## CoAl$_{4}$ [R$\bar{3}$m, No. 166]
PBEsol results
near-Fermi-level density of states (DOS, window half-width ≈ 0.2 eV): 0.485 states/eV per atom
near-E$_{F}$ spin polarization: -15.76 %
Voigt–Reuss–Hill shear modulus: 53.50 GPa
modulus of elasticity (Hill average): 137.0 GPa
stiffness matrix element C11: 173.4 GPa
stiffness matrix element C12: 59.62 GPa

## V$_{2}$In [I4/mmm, No. 139], in the V$_{2}$Al lattice
PBEsol results
near-Fermi-level density of states (DOS, window half-width ≈ 0.2 eV): 0.698 states/eV per atom
mean carrier speed at the Fermi energy: 3.394 10⁵ m/s

## LaIrAsO [P4/nmm]
PBEsol results
near-Fermi-level density of states (DOS, window half-width ≈ 0.2 eV): 0.311 states/eV per atom
Voigt–Reuss–Hill shear modulus: 61.54 GPa
modulus of elasticity (Hill average): 156.4 GPa
stiffness matrix element C11: 235.2 GPa
stiffness matrix element C12: 94.73 GPa
stiffness matrix element C13: 75.78 GPa

## Sn$_{2}$Si$_{3}$C$_{3}$ [Pm, No. 6]
r²SCAN results
near-Fermi-level density of states (DOS, window half-width ≈ 0.2 eV): 0.176 states/eV per atom

## AgIn$_{2}$ [Fm$\bar{3}$m, No. 225], in the CuIn$_{2}$ lattice
PBEsol+SOC results
near-Fermi-level density of states (DOS, window half-width ≈ 0.2 eV): 0.320 states/eV per atom
mean carrier speed at the Fermi energy: 12.85 10⁵ m/s

## TaTiSi [I4/mmm, No. 139]
r2SCAN+rVV10 results
near-Fermi-level density of states (DOS, window half-width ≈ 0.2 eV): 0.545 states/eV per atom

## ScRuZn$_{2}$ [I4/mmm, No. 139], in the YRuZn$_{2}$ lattice
HSEsol results
near-Fermi-level density of states (DOS, window half-width ≈ 0.2 eV): 0.345 states/eV per atom
mean carrier speed at the Fermi energy: 6.918 10⁵ m/s

## HfV$_{2}$C$_{3}$ [P$\bar{3}$m1, No. 164]
LAK results
near-Fermi-level density of states (DOS, window half-width ≈ 0.2 eV): 0.347 states/eV per atom

## ZrV$_{3}$ [Fm$\bar{3}$m, No. 225], in the TiV$_{3}$ lattice
LDA results
near-Fermi-level density of states (DOS, window half-width ≈ 0.2 eV): 1.643 states/eV per atom
mean carrier speed at the Fermi energy: 3.586 10⁵ m/s

## Sc3ZnO [P63/m]
vdW-DF3-opt1 results
near-Fermi-level density of states (DOS, window half-width ≈ 0.2 eV): 1.055 states/eV per atom

## Ni3PtN [Pm-3m]
optB88-vdW results
near-Fermi-level density of states (DOS, window half-width ≈ 0.2 eV): 1.461 states/eV per atom
Voigt–Reuss–Hill shear modulus: 61.30 GPa
modulus of elasticity (Hill average): 168.8 GPa
stiffness matrix element C11: 342.4 GPa
stiffness matrix element C12: 170.5 GPa
stiffness matrix element C44: 48.75 GPa

## ordered GeS$_{0.5}$Se$_{1.5}$ [Pm, No. 6]
LDA results
near-Fermi-level density of states (DOS, window half-width ≈ 0.2 eV): 0.280 states/eV per atom

## Mo$_{3}$Zn [Pm$\bar{3}$n, No. 223]
PBEsol results
remark: doubtful: the average over energy may be far from the value at the Fermi level itself, and can even change the other way
near-Fermi-level density of states (DOS, window half-width ≈ 0.2 eV): 0.656 states/eV per atom

## Sr2RuGa [R3m], +1.5% biaxial strain in the (0001) plane
MS-PBEl results
near-Fermi-level density of states (DOS, window half-width ≈ 0.2 eV): 0.826 states/eV per atom
mean carrier speed at the Fermi energy: 3.674 10⁵ m/s
strain energy per atom: 4.435 meV atom⁻¹
average of the two in-plane principal stresses (tension taken as positive): 1.397 GPa

## Ni$_{2}$AuCd [P4/mmm, No. 123], +1% uniaxial deformation along [100]
HSEsol+SOC results
near-Fermi-level density of states (DOS, window half-width ≈ 0.2 eV): 0.307 states/eV per atom
mean carrier speed at the Fermi energy: 6.613 10⁵ m/s

## TiW$_{4}$ [I4/m, No. 87]
r²SCAN results
near-Fermi-level density of states (DOS, window half-width ≈ 0.2 eV): 0.557 states/eV per atom